Calculated properties

Formula  Space group  Case  Theory  Remark  Result
Ga6N3P2As  Pm  neutral Ga vacancy (site 4 of 6), 24-atom cell, from the pure elements  LDA  doubtful: it includes the strain energy of another functional's geometry  formation energy 3.17 eV
KCaAs(100) slab  P4/nmm, No. 129  10.1-Å-thick slab  HSE03  -  electron affinity 2.11 eV
Ta2NiAl3  R-3m  Au substituting for Ni, 1 in 4  PBEsol  -  density of states within about 0.4 eV of the Fermi level 0.481 states/eV per atom
MoPt3Pd3  P63/m  (0001) surface, 11.2 Å film  optB88-vdW  doubtful: it includes the strain energy of another functional's geometry  surface energy 1.93 J/m2
Fr2Se(110) slab  Fm-3m, No. 225  14.9-Å-thick slab  r2SCAN  -  ionization energy 3.10 eV
TiPdPb  F-43m, No. 216  Al at the Pb position, substituted fraction x = 1/8  r2SCAN  doubtful  net spin moment of the cell 0.407 μB; largest spin moment on one atom 0.088 μB
NiCu5Al4  Cm  neutral Al vacancy (next to 2 Al, 8 Cu and 1 Ni), 30-atom cell  PBEsol  -  density of states within about 0.4 eV of the Fermi level 0.346 states/eV per atom
Al7NAs6  R3  neutral Al vacancy (site 3 of 3), 42-atom cell  PBEsol  doubtful  net spin moment of the cell 0.242 μB; largest spin moment on one atom 0.047 μB